DFT results

We ran HSE06-D3(BJ)//r2SCAN+rVV10 on methoxo(methyl)bis(methylcyclopentadienyl)hafnium adsorbed on a full inhibitor layer of butanal (bound by butanal → C4H8O*; 0.9 per nm²) on a-Si3N4 with 4.3 NH2/nm² and 4.3 NH/nm² (slab cell with a surface area of 1.16 nm²) (remark: not checked against measurements; one patch of a glass that a learned potential made; the slab has a lower form) and found that its E_ads of the molecule (negative = bound) is -1.21 eV.
When the reaction La-O + H2O → La-OH + H-O of one molecule with one La-O bond in La2Si2O7 glass (at one 2.64 Å bond picked as typical, with the attacked La bonded to 8 O, and the leaving O to 1 Si and 3 La at angles of 94°, 98° and 113° to the bond, in the product) is calculated with r2SCAN+rVV10 (remark: a learned potential made the glass; other bonds change too; the attacked bond doesn't fully break), the separation between the La under attack and the departing O is 2.78 angstrom, the r(La_attacked–O_molecule) is 2.41 angstrom, the distance between the O of the molecule and the transferred H is 3.69 angstrom and the O(leaving)–H(transferred) distance is 1.05 angstrom.
When an O vacancy near the interface of amorphous SiO2 on amorphous InGaZnO4 (model 2) (1.7 Å into the amorphous SiO2 from interface 1, at a site bonded to 2 Si, Fermi level at the VBM of amorphous InGaZnO4, against O2 molecules) is calculated with HISS (remark: one site in one model; not checked against measurements), the formation energy of the defect with charge q = 0 is 6.24 eV.
We ran r2SCAN ΔSCF on r2SCAN+rVV10 geometries on a surface Ti atom (bonded to 8 Si, and to F of the adsorbate; level with the adsorbate-free surface's top heavy atom) beside intact adsorbed HF on bare C54-TiSi2(001) (coverage 0.64 per nm²) (remark: its lab check passed, but had no case like this; the thin slab distorts; the surface is metastable, as it has a lower form) and found that its E_B(Ti 2p3/2) − E_B(substrate Ti 2p3/2) is 0.65 eV, its initial-state component of the Ti 2p3/2 binding energy shift with respect to the substrate line is 1.02 eV and its Ti 2p3/2 XPS shift due to final-state effects, measured from the substrate's own peak is -0.37 eV.
When the band of the O-H stretch of hydrogen-bonded OH bonded to Si (the higher in wavenumber of 2 such; one mode per cell) at the reacting site before the step O-H* + SiH3(NiPr2) → O-SiH3* + HNiPr2 on SiO2 (amorphous, surface OH: 4.1 nm⁻²) (A_cell = 1.5 nm²) is calculated with DFT (PBEsol) (remark: not checked against measurements; one small patch, and a learned potential made the glass; rough, from few k-points), the sum of the two in-plane components of the infrared intensity per cell is 430 km/mol.
When a c-HfO2 (110) slab in vacuum (Fm-3m, 5 cation layers) (clean slab with symmetry constraints) is calculated with one-shot HSE06 on r2SCAN+rVV10 orbitals and geometries (remark: not checked against measurements; keeps its phase only while its symmetry is held; the k-mesh can miss a band edge), the electron affinity from the bulk CBM, averaged over both surfaces is 0.85 eV.
When the reaction N2* → 2 N* on Rh(111) precovered with 4.0 NH per nm² (1.01 nm² cell) is calculated with RPBE//rev-vdW-DF2, the activation energy from the adsorbed reactant is 2.78 eV, the reverse activation barrier from the separately adsorbed products is 2.59 eV, the apparent activation energy relative to the gas-phase reactant is 2.69 eV and the TS energy shift, covered minus clean surface, gas-referenced is 0.31 eV.
We ran ωB97M(2)//PBE0-D3(BJ) on the gas-phase reaction Rh(Me-amd)(cod) → Rh(Me-amd) + cod (Me-amd: N,N'-dimethylacetamidinato, cod: 1,5-cyclooctadiene) (remark: not checked against measurements; a ground state's spin is unsure) and found that its bond dissociation energy at 298 K (as an enthalpy) is 399.5 kJ/mol.